[PBEsol] Ag2Ti4O9 in P-1: total magnetic moment per atom = 0.0 Bohr magnetons per atom
[r2SCAN] intermetallic Ta₂Au₆Al in C2/m: total magnetic moment per atom = 0.0 Bohr magnetons per atom
[r2SCAN] magnesium gold oxide (MgAu₂O₄) in C2/c: total magnetic moment per atom = 0.0 Bohr magnetons per atom
[r2SCAN] intermetallic Ba₂Au₃Zn in P6/mmm: total magnetic moment per atom = 0.0 Bohr magnetons per atom
[r2SCAN+U] gallium iridium vanadium oxide (GaIrV₂O₈) in Pnnm: total magnetic moment per atom = 0.0 Bohr magnetons per atom
[r2SCAN+rVV10] Cs₅Na₆Sc₃₆In₂₇Te₇₄ in R3: total magnetic moment per atom = 0.0 Bohr magnetons per atom
[PBEsol] platinum titanium nitride (Pt₂Ti₄N₃) in P-3m1: total magnetic moment per atom = 0.0 Bohr magnetons per atom
[r2SCAN+rVV10] AgMgCdAlS4 in I-4: total magnetic moment per atom = 0.0 Bohr magnetons per atom
[r2SCAN] Ni6ScO8 in Fm-3m: total magnetic moment per atom = 0.1 Bohr magnetons per atom
[r2SCAN+U] yttrium bismuth oxide (YBi₃O₆) in P2/c: total magnetic moment per atom = 0.0 Bohr magnetons per atom
[r2SCAN] tungsten cobalt nickel boride (W₄CoNiB₄) in Pmmm: total magnetic moment per atom = 0.0 Bohr magnetons per atom
[r2SCAN] Y₁₈O₁₈(CN₂)₆Te₂Se in P-31m: total magnetic moment per atom = 0.0 Bohr magnetons per atom